First-principles data

When a neutral chlorine vacancy (site 1 of 2) in KNa$_2$YCl$_6$ (R3) (30-atom host supercell, chemical potentials taken from the elemental phases) is calculated with r2SCAN+D3(BJ), the E$_f$ is 5.02 eV.